DFT results

Task: estimate the r2SCAN ΔSCF on r2SCAN+rVV10 geometries result for a surface Ru atom (bonded to O and 9 Ru, and to I of the adsorbate; 1.1 Å below the adsorbate-free surface's top heavy atom; one of 4 alike) beside reacted SiI4 (split into ISi (on O and Ru) and 3 × I (on Ru)) on Ru(0001) with a quarter monolayer of atomic oxygen adsorbed at hcp hollows in a (2×2) arrangement (coverage 0.99 per nm²) (remark: its lab check passed, but had no case like this; other products may be lower).
Answer: Ru 3d5/2 core-level binding energy relative to E$_F$ (calibrated against one experimental peak) 280.02 eV, binding energy offset of the ruthenium 3d5/2 photoemission peak from the substrate's own peak 0.03 eV, initial-state contribution to the Ru 3d5/2 core-level shift relative to the substrate peak 0.11 eV and Ru 3d5/2 final-state shift vs. the substrate line -0.08 eV